First-principles data

an isolated pair of neutral Mg and As atoms, lowest electronic state found, relative to the separate atoms by scalar-relativistic Hartree-Fock (remark: not checked against measurements) => interaction potential at an internuclear distance of 0.5 Å 803.3 eV, interaction potential at an internuclear distance of 0.6 Å 475.2 eV, interaction potential at an internuclear distance of 0.7 Å 279.9 eV, interaction potential at an internuclear distance of 0.8 Å 166.6 eV, interaction potential at an internuclear distance of 0.9 Å 103.4 eV, interaction potential at an internuclear distance of 1 Å 67.39 eV